Computed values

Compound	System	Theory	Remark	Result
baddeleyite-type hafnium oxide	Ti-on-Hf substitution neighboring interstitial N, defect charge of +3	DFT-r2SCAN	such values missed their lab check	initial-state O 1s core-level binding energy shift relative to the pristine crystal for an atom 2.4 Å from the defect center 0.33 eV; initial-state O 1s core-level binding energy shift relative to the pristine crystal for an atom 3.1 Å from the defect center 1.12 eV; initial-state O 1s core-level binding energy shift relative to the pristine crystal for an atom 3.3 Å from the defect center 0.96 eV; initial-state O 1s core-level binding energy shift relative to the pristine crystal for an atom 3.7 Å from the defect center 0.60 eV
B1 magnesium oxide	B-on-Mg substitution neighboring a Sc-on-Mg substitution, defect charge of 0	DFT-r2SCAN	such values missed their lab check	initial-state O 1s core-level binding energy shift relative to the pristine crystal for an atom 3.0 Å from the defect center 0.27 eV; initial-state O 1s core-level binding energy shift relative to the pristine crystal for an atom 3.3 Å from the defect center -0.58 eV; initial-state O 1s core-level binding energy shift relative to the pristine crystal for an atom 3.5 Å from the defect center -0.16 eV; initial-state O 1s core-level binding energy shift relative to the pristine crystal for an atom 3.6 Å from the defect center -0.15 eV